Simulation summary

tin dioxide in #154, at 8 GPa
functional: HSE06@PBE
calculated bandgap: 2.48 eV
measured: SnO2 (rutile, P42/mnm) at ambient pressure: band gap 3.5 eV

ZrTi<sub>3</sub>S<sub>4</sub>Se<sub>4</sub> in #156
functional: rev-vdW-DF2
calculated bandgap: 0.00 eV

AlB<sub>2</sub>N<sub>2</sub>P in #8
functional: GW (G0W0@PBE)
calculated bandgap: 2.40 eV

w-boron nitride in #186, ε_[0001] = -1.5%, uniaxial
functional: PBEsol+D3(BJ)
calculated bandgap: 4.99 eV
measured: unstrained BN (hexagonal, P63/mmc): band gap 6.4 eV (approximate)

FeSi-type osmium monosilicide in #198
functional: HSE06@PBE
calculated bandgap: 1.03 eV
measured: band gap 0.34 eV (cubic FeSi type, 300 K)

Ca2PF in R-3m
functional: GLLB-SC
calculated bandgap: 3.10 eV

Cd7Sn in P4/mmm, +4.5% shear strain between [001] and [100]
functional: DFT-LDA
calculated bandgap: 0.00 eV

Ta2O5 in Cmmm
functional: GLLB-SC
calculated bandgap: 4.46 eV
measured: Ta2O5 (phase not stated): band gap 4.0 eV

ZrTiSi<sub>4</sub> in #22, at 2.5 GPa
functional: vdW-DF2
calculated bandgap: 0.00 eV

CdZnTe2 in P3m1, +1.5% uniaxial strain along [11-20], other dimensions held
functional: GGA-PBEsol
calculated bandgap: 0.69 eV

GaAl<sub>2</sub>As<sub>2</sub>Sb in #8
functional: WC
calculated bandgap: 0.62 eV

IrNi2Au in Pmmm
functional: PW91
calculated bandgap: 0.00 eV